Calculated properties

* CdGa4P4S (space group R3m, #160): DFT-PBEsol lowest optical phonon at the zone centre (negative if imaginary) 42.69 cm⁻¹, mean electronic relative permittivity 9.841, mean lattice thermal conductivity at 300 K 22.15 W/(m K), lattice thermal conductivity across the c axis at 300 K 28.41 W/(m K), mean lattice thermal conductivity at 300 K with a single isotope of each element 23.64 W/(m K), long-wavelength refractive index (mean over directions) 3.137
* Mo2Si3C5 (space group R3m, #160), -1% uniaxial strain along [0001]: SevenNet-l3i5 (machine-learned potential) lowest optical phonon at the zone centre (negative if imaginary) 59.84 cm⁻¹
* SrZn2CdGa (space group I4mm, #107): DFT-PBEsol lowest optical phonon at the zone centre (negative if imaginary) 42.34 cm⁻¹
* ordered Sr0.75Ba0.25S (space group Cmmm, #65): MACE-MPA-0 (machine-learned potential) lowest optical phonon at the zone centre (negative if imaginary) 72.58 cm⁻¹
* In4GaAlP6 (space group P3m1): DFT-PBEsol lowest optical phonon at the zone centre (negative if imaginary) 36.09 cm⁻¹
* BaBi2O4 (space group R-3m, #166): r2SCAN+rVV10 lowest optical phonon at the zone centre (negative if imaginary) -36.16 cm⁻¹
* ordered In0.8Al0.2As (space group I-4, #82): DFT-PBEsol lowest optical phonon at the zone centre (negative if imaginary) 59.49 cm⁻¹
* BaZn3 (space group P4/mmm, #123): PET-OMat-S (machine-learned potential) lowest optical phonon at the zone centre (negative if imaginary) 64.35 cm⁻¹
* TaCr2 (space group Fd-3m, #227), +1.5% biaxial strain in the (111) plane: DFT-PBEsol lowest optical phonon at the zone centre (negative if imaginary) 147.8 cm⁻¹
* Mg2CdZn3Te6 (space group P3m1, #156): MACE-MPA-0 (machine-learned potential) lowest optical phonon at the zone centre (negative if imaginary) -35.93 cm⁻¹
* MgSnO3 (magnesium metastannate) (space group P2_1/m, #11), -0.8% uniaxial strain along [010]: DFT-r2SCAN lowest optical phonon at the zone centre (negative if imaginary) 93.37 cm⁻¹
* Y2AuZn (space group Pm, #6): DFT-PBEsol lowest optical phonon at the zone centre (negative if imaginary) 90.31 cm⁻¹
* Au5AgAl (space group P4/mmm, #123): DFT-PBEsol lowest optical phonon at the zone centre (negative if imaginary) 58.71 cm⁻¹, resistivity from phonons at 300 K (in the basal plane) 6.735 μΩ cm, resistivity from phonons at 300 K (along c) 7.630 μΩ cm, electron-phonon coupling constant λ 0.348, electrons' mean free path at 300 K 15.17 nm
* CdSiN2 (space group R-3m, #166): DFT-PBEsol lowest optical phonon at the zone centre (negative if imaginary) 116.3 cm⁻¹
* FeC2N2SeS (space group Cm): r2SCAN+rVV10 (remark: not the ground state) lowest optical phonon at the zone centre (negative if imaginary) 93.25 cm⁻¹
* stannite-type Cu2ZnSiTe4: DFT-r2SCAN lowest optical phonon at the zone centre (negative if imaginary) 57.03 cm⁻¹